Computed values

HSE06 + SOC run on rhombohedral LaOF, hole transport finished: absolute Seebeck coefficient S(T = 300 K) at doping level N = 1e+18 cm⁻³ = 696 uV/K, absolute Seebeck coefficient S(T = 300 K) at doping level N = 1e+19 cm⁻³ = 497 uV/K, absolute Seebeck coefficient S(T = 300 K) at doping level N = 1e+20 cm⁻³ = 299 uV/K, absolute Seebeck coefficient S(T = 300 K) at doping level N = 1e+21 cm⁻³ = 107 uV/K
r²SCAN + SOC run on InVO₄-I, electron carriers finished: absolute Seebeck coefficient S(T = 300 K) at doping level N = 1e+18 cm⁻³ = -672 uV/K, absolute Seebeck coefficient S(T = 300 K) at doping level N = 1e+19 cm⁻³ = -474 uV/K, absolute Seebeck coefficient S(T = 300 K) at doping level N = 1e+20 cm⁻³ = -279 uV/K, absolute Seebeck coefficient S(T = 300 K) at doping level N = 1e+21 cm⁻³ = -97 uV/K